Simulation summary

r2SCAN gives KSc4GeS4 (R-3m) a theoretical electronic band gap of 0.00 eV.
HSE06, as a correction to r2SCAN+rVV10 predicts that the Ti13W2O32(001) surface (C2) (remark: a learned potential puts a cut that couldn't be used 0.19 J/m² lower) has an IP_HSE06 of 8.11 eV and a HSE06 electron affinity of the most stable surface of 4.16 eV.